formula, system, functional, remark, lower limit of the common logarithm of the Co(0001)-to-SiO2 uptake-rate ratio at 150 °C, lower limit of the common logarithm of the Co(0001)-to-SiO2 uptake-rate ratio at 250 °C, lower limit of the common logarithm of the Co(0001)-to-SiO2 uptake-rate ratio at 350 °C, upper limit of the log10 uptake-rate ratio Co(0001)/SiO2 at 150 °C, upper limit of the log10 uptake-rate ratio Co(0001)/SiO2 at 250 °C, upper limit of the log10 uptake-rate ratio Co(0001)/SiO2 at 350 °C
bare Co(0001) vs. a-SiO2 (4.1 OH/nm²), "initial uptake of HfCl4 after the inhibitor butanal (100 Pa; a full layer wherever it stays), precursor at 10 Pa", transition-state theory on r2SCAN+rVV10 (no better than guessing on published processes), "this method missed its lab check on sticking probabilities; first steps on ideal surfaces, not a film's selectivity; one patch of a glass that a learned potential made; the limits are for a further step that takes 1 s or no time; the slab has a lower form; this approach missed its lab check on selectivity; uptake on Co(0001) is rough", -41.4, -36.8, -33.7, -33.6, -28.0, -24.2